| Compound | Space group | Case | Functional | Remark | γ_surf [J/m²] |
|---|---|---|---|---|---|
| CuSeTe | #198 | (001) facet, film thickness 9.4 Å | DFT (LDA) | doubtful: it includes the strain energy of another functional's geometry | 0.4 |
| MoAl | Fd-3m | (001) surface, 9.3 Å film | DFT (r2SCAN) | - | 2.4 |